Within r2SCAN+rVV10, (ZnO)<sub>0.8</sub>(SnO<sub>2</sub>)<sub>0.12</sub>(HfO<sub>2</sub>)<sub>0.08</sub> glass (remark: a learned potential made the glass) is found to have a constant-volume specific heat (harmonic approximation, 500 K) of 0.500 J/g·K and a constant-volume specific heat (harmonic approximation, 600 K) of 0.514 J/g·K.

Within r2SCAN+rVV10, Hf<sub>0.5</sub>La<sub>0.39</sub>Zr<sub>0.11</sub>O<sub>1.475</sub>N<sub>0.22</sub> glass (remark: a learned potential made the glass) is found to have a constant-volume specific heat (harmonic approximation, 500 K) of 0.340 J/g·K and a constant-volume specific heat (harmonic approximation, 600 K) of 0.349 J/g·K.